monoclinic Y6As2PSe3 (C2/m, No. 12) by r2SCAN meta-GGA -> wavelength of the dip in R(λ) 660 nm, reflectance at the dip minimum 6 %
rhombohedral Co3AuSi6 (R-3m, No. 166) by r2SCAN meta-GGA -> wavelength of the dip in R(λ) 420 nm, reflectance at the dip minimum 37 %
orthorhombic LaYRhPd (Amm2, No. 38) by r2SCAN meta-GGA -> wavelength of the dip in R(λ) 410 nm, reflectance at the dip minimum 44 %
hexagonal Zr3NiRh2Al3 (P-62m, No. 189) by r2SCAN meta-GGA -> wavelength of the dip in R(λ) 660 nm, reflectance at the dip minimum 56 %
hexagonal La3Pt2ZnIn3 (P-62m, No. 189) by r2SCAN meta-GGA -> wavelength of the dip in R(λ) 430 nm, reflectance at the dip minimum 46 %
Mg3RhGa (Pmmn) by r2SCAN meta-GGA -> wavelength of the dip in R(λ) 570 nm, reflectance at the dip minimum 55 %
hexagonal PdAg2Zn6 (P-62m, No. 189) by r2SCAN meta-GGA -> wavelength of the dip in R(λ) 500 nm, reflectance at the dip minimum 61 %
tetragonal Sc2Ru5GaB2 (P4/mbm, No. 127) by r2SCAN meta-GGA -> wavelength of the dip in R(λ) 540 nm, reflectance at the dip minimum 37 %
cubic MnRuRhZn (F-43m, No. 216) by r2SCAN meta-GGA -> wavelength of the dip in R(λ) 460 nm, reflectance at the dip minimum 55 %
hexagonal Ca2LaAu6 (P6/mmm, No. 191) by r2SCAN meta-GGA -> wavelength of the dip in R(λ) 400 nm, reflectance at the dip minimum 29 %
Ca2Ni3PdP4 (P-4m2) by r2SCAN meta-GGA -> wavelength of the dip in R(λ) 410 nm, reflectance at the dip minimum 31 %
monoclinic Sc6PdP2Se3 (C2/m, No. 12) by r2SCAN meta-GGA -> wavelength of the dip in R(λ) 620 nm, reflectance at the dip minimum 27 %
orthorhombic CaY2Zn2 (Cmcm, No. 63) by r2SCAN meta-GGA -> wavelength of the dip in R(λ) 500 nm, reflectance at the dip minimum 48 %
tetragonal La4Pd3Bi8 (P-4m2, No. 115) by r²SCAN+rVV10 -> wavelength of the dip in R(λ) 470 nm, reflectance at the dip minimum 40 %
monoclinic Ag2In (C2/c, No. 15) by r2SCAN meta-GGA -> wavelength of the dip in R(λ) 540 nm, reflectance at the dip minimum 68 %
ScZrC (C2/m) by r2SCAN meta-GGA -> wavelength of the dip in R(λ) 440 nm, reflectance at the dip minimum 29 %